With LDA, we obtain for the (110) surface plane of CsCl-type ScAg (14.6 Å film) a calculated bandgap of 0.0 eV.
Calculations on neutral antisite Ga on the In sublattice (site 3 of 3) in In5GaP6 (space group P-4m2) (24-atom cell, from the pure elements) with MACE-MPA-0 (machine-learned potential) yield a defect formation energy of -0.3 eV.
Calculations on the (100) surface plane of ZrGeTe (space group P4/nmm) (7.8 Å film) with LAK (remark: doubtful: it includes the strain energy of another functional's geometry) yield a surface energy per unit area of 1.0 J m-2.
With PBE+D3(BJ), we obtain for an In atom occupying a Si lattice site in Ge5Si (space group P3m1) (1 in 4) (remark: doubtful: it includes the strain energy of another functional's geometry) a substitution energy of 0.7 eV.
With PET-OMAD-S (machine-learned potential), we obtain for the (100) surface of LuRu2Si2 (space group I4/mmm) (4.2 Å film) a surface energy per unit area of 2.2 J m-2.
Calculations on FeNiZnSn (space group P4mm) with MACE-MPA-0 (machine-learned potential) (remark: doubtful: it relaxed to a cell whose proportions differ from the given one's by over 8%) yield a G_VRH of 32.22 GPa, a Hill Young's modulus EH of 87.64 GPa, an elastic stiffness constant C11 of 115.1 GPa, an elastic stiffness constant C12 of 97.80 GPa, an elastic stiffness constant C13 of 93.95 GPa and an elastic stiffness constant C33 of 140.4 GPa.
Calculations on the (11-20) surface of GaAl4As3Sb2 (space group R3m) (6.2 Å film) with r²SCAN yield a calculated Eg (direct) of 0.450 eV.
With PW91, we obtain for the (100) surface plane of Cr2PAs (space group Pmn21) (9.3 Å film) (remark: doubtful) an electronic DOS in a window of about ±0.2 eV centered on the Fermi energy of 0.984 states/eV per atom.